First-principles data

| Compound | Symmetry | Case | Method | Result |
|---|---|---|---|---|
| IrNi5 | Cmmm | -0.75% biaxial strain in the (010) plane | BEEF-vdW | near-Fermi-level density of states (DOS, window half-width ≈ 0.2 eV) 1.542 states/eV per atom; spin polarisation in the vicinity of the Fermi level -47.33 %; maximum local spin moment 0.680 μ_B |
| Zr2Hf2CN3 | Pmm2, orthorhombic | keeping the Hf2Ti2CN3 lattice | OFR2 | near-Fermi-level density of states (DOS, window half-width ≈ 0.2 eV) 0.277 states/eV per atom |